Calculated properties

1. wurtzite beryllium telluride (space group P63mc, hexagonal): PET-OMAD-S (machine-learned potential) average volume per atom 22.1 Å^3/atom
2. Ba2MnVO6 (space group Pmm2): DFT (PBE) total magnetic moment per atom 0.36 μB/atom
3. tetragonal ordered Hf0.5Ti0.5O2 (space group I-4m2, tetragonal): hybrid DFT (HSE06) theoretical bandgap energy 3.80 eV; vs observed: Hf0.5Ti0.5O2 (orthorhombic, Pbcn): optical gap = 3.42 eV (nanostructure, nanocrystalline sputtered film, allowed indirect transition, optical transmission)
4. hexagonal CaPt5 (space group P6/mmm, hexagonal), (11-20) plane strained biaxially by +2%: DFT (PBEsol) lattice constant a 5.373 angstrom, lattice parameter c 4.460 angstrom, volumetric mass density 15.40 g/cm^3, average nearest-neighbor distance 2.727 angstrom, minimum distance from Pt to its nearest neighbors 2.615 angstrom, first-shell Pt bond distance (max.) 2.721 angstrom; vs observed: unstrained CaPt5 (Cu5Ca type, P6/mmm): a = 5.322, c = 4.368 Å
5. rhombohedral CrFeCo4Ge2 (space group R-3m, rhombohedral): PET-OMat-S (machine-learned potential) formation energy from the elements -0.14 eV atom⁻¹
6. monoclinic WVO4 (space group Pc, monoclinic): DFT (PBEsol) average W-site bond length (6 nearest neighbors) 1.975 angstrom
7. orthorhombic ordered Sn0.5Ge0.5O2 (space group Cmmm, orthorhombic), -1.5% uniaxial strain parallel to [010]: rigid-ion Morse (force field) (remark: without LO-TO splitting) highest Γ-point phonon frequency 938 cm-1
8. trigonal ordered WS1.75Se0.25 (space group P3m1, trigonal), [1-100], [0001] shear strain component = +3.6%: SevenNet-l3i5+D3(BJ) (machine-learned potential) strain energy per atom 0.641 meV/atom, shearing stress (τ) 0.276 GPa
9. tetragonal BaSr2Zr3O9 (space group P4/mmm, tetragonal): mBJ theoretical bandgap energy 4.23 eV
10. trigonal TiSiC2 (space group P3m1, trigonal): DFT (PBEsol) Hill-averaged shear modulus GH 80.43 GPa, VRH Young's modulus 211.8 GPa, elastic stiffness coefficient c11 345.4 GPa, elastic stiffness coefficient c12 114.5 GPa, elastic stiffness coefficient c13 112.7 GPa
11. orthorhombic ordered Si0.5Ge0.5 (space group Imm2, orthorhombic), (010) plane strained biaxially by +0.5%: DFT (r2SCAN) me* 0.26 m0
12. monoclinic LiTl2Bi3Se6 (space group C2/m, monoclinic): RPBE theoretical bandgap energy 0.51 eV
13. rhombohedral Nb3VWC5 (space group R3m, rhombohedral): DFT (r2SCAN) DOS near EF (about ±0.2 eV) 0.453 states/eV per atom
14. BaTaO3 (space group Pm-3m): DFT (r2SCAN) longitudinal wave velocity of the polycrystalline aggregate 6.107 km/s, transverse elastic wave velocity in the polycrystal 3.376 km/s, θD^el 467.6 K
15. orthorhombic Cd7S3Se2Te2 (space group Imm2, orthorhombic), (010) plane strained biaxially by +0.5%: DFT (PBE) average volume per atom 30.0 Å^3/atom
16. trigonal Co2PtSi6 (space group P-3m1, trigonal): MACE-MPA-0 (machine-learned potential) elastic stiffness coefficient c44 47.86 GPa
17. rhombohedral ordered Na0.5Li0.5TaS3 (space group R32, rhombohedral): SevenNet-l3i5+D3(BJ) (machine-learned potential) lowest optical phonon frequency at Γ (imaginary shown as negative) -111.0 cm-1
18. VNBr (space group Cmmm), at 6 GPa: HSEsol highest spin moment of any atom 1.171 Bohr magnetons
19. trigonal PbCdSe2 (space group P3m1, trigonal): DFT (PBEsol) average volume per atom 32.8 Å^3/atom
20. cubic ordered Sr0.5Ca0.5SnO3 (space group Fm-3m, cubic): MACE-MPA-0 (machine-learned potential) average volume per atom 13.7 Å^3/atom
21. trigonal TaMoS2Se2 (space group P3m1, trigonal): LDA (VWN) DOS near EF (about ±0.2 eV) 0.441 states/eV per atom
22. tetragonal SrTiO3 (strontium titanate) (space group P4mm, tetragonal): DFT (PBEsol) theoretical bandgap energy 1.82 eV; vs observed: SrTiO3 (perovskite): band gap = 3.2 eV (indirect, approximate)
23. monoclinic LuNbP2I2 (space group Pm, monoclinic), (100) plane strained biaxially by +4.5%: PBE+D3(BJ) (remark: doubtful) me* 1.10 m0
24. rhombohedral InGaNAs (space group R3m, rhombohedral), (11-20) plane strained biaxially by -2%: DFT-LDA (remark: doubtful) strain energy per atom 4.601 meV/atom